DFT results

PtGa4 (P4/mmm) by r²SCAN => cell volume per atom 19.0 A^3/atom
TcMg2NaN4 (#31) by r²SCAN => cell volume per atom 13.5 A^3/atom